Calculated properties

gaseous CrOF3, name: trifluorooxochromium by binary-encounter-Bethe (BEB) theory on G0W0 levels//ωB97X-D3(BJ) (remark: not checked against measurements) → electron-impact total ionization cross section (TICS) at 200 eV 7.46 Å², electron-impact total ionization cross section (TICS) at 500 eV 5.03 Å², electron-impact total ionization cross section (TICS) at 1000 eV 3.23 Å²